a parallel bilayer of WSe2 in AbA BcB stacking, at -2% biaxial strain, sites lettered from the bottom, anions in capitals by rev-vdW-DF2 with spin-orbit coupling (remark: not checked against measurements) => valence band splitting at the K point (top two bands) 53 meV, difference in mean electrostatic potential at the atomic sites (upper layer minus lower) -42.2 mV
R-stacked bilayer of trigonal prismatic WS$_2$ with the top-layer anions directly above the bottom-layer metal atoms, under 4 GPa of vertical compressive stress, atomic planes lettered upward, capitals mark anions by rev-vdW-DF2 with spin-orbit coupling (remark: not checked against measurements) => valence band splitting at the K point (top two bands) 133 meV, difference in mean electrostatic potential at the atomic sites (upper layer minus lower) -110.5 mV